## Be37Si5P26 [C222]
r2SCAN meta-GGA results
magnetization M: 0.00 μ_B/atom

## SrRu2SiBi2 [P-1, #2]
r2SCAN meta-GGA results
magnetization M: 0.00 μ_B/atom

## CaSi2Sb [P4/nmm, #129]
r2SCAN meta-GGA results
magnetization M: 0.00 μ_B/atom

## Al2Ge [P21/m, #11]
r2SCAN meta-GGA results
magnetization M: 0.00 μ_B/atom